At the r2SCAN meta-GGA level, AcMgH5 (Cmcm) shows a mean atoms-in-molecules (AIM) charge on Ac of 2.02 e, a mean atoms-in-molecules (AIM) charge on Mg of 1.68 e and a mean atoms-in-molecules (AIM) charge on H of -0.74 e.